Simulation summary

| formula | symmetry | system | method | remark | result |
|---|---|---|---|---|---|
| 8H-SiC | P63mc | +1% biaxial strain in the (0001) plane | DFT-r2SCAN | - | lattice strain perpendicular to the (0001) planes -0.170 % |
| titanium aluminum nitride (Ti3AlN4) | #221 | - | PET-OMAD-S (machine-learned potential) | - | cell volume per atom 9 A^3/atom |
| ordered Zn0.5Hg0.5S | #122 | - | optB88-vdW | - | cell volume per atom 23 A^3/atom |
| Nb3TiC2Ge2 | #156 | - | DFT-HSE06 | - | cell volume per atom 14 A^3/atom |
| ordered Si1.5Ge1.5N4 | #166 | - | HISS+SOC | - | calculated E_gap 4.9 eV |
| ordered Zr2Sn0.5Ge0.5 | #74 | - | DFT-r2SCAN | - | average distance between Sn and its 9 nearest neighbours 2.963 Å |
| strontium iron gold phosphide (Sr2FeAuP2) | #187 | - | HISS | not the ground state | net magnetization 0.6 Bohr magnetons per atom |
| RbMgH2F | P4/mmm | +1.5% uniaxial strain along [110] | DFT-PBEsol | - | E(ε) − E(0) 0.613 meV per atom; axial stress under uniaxial loading (tensile positive) 1.193 GPa |
| Li2Sr2BrCl5 | #1 | - | AM05 | doubtful | directionally averaged hole effective mass (harmonic mean) 1.944 m0 |
| Al5BN6 | #157 | +2% uniaxial strain along [0001] | DFT-r2SCAN | - | E(ε) − E(0) 4.397 meV per atom; axial stress under uniaxial loading (tensile positive) 7.709 GPa |
| Cu2Al2SeSTe2 | #5 | - | DFT-r2SCAN | - | electron effective mass 0.21 m0 |
| L21 MnRu2Sb | - | - | HISS | - | minimum optical phonon frequency ω_min at the Γ point (imaginary modes negative) 207.3 1/cm |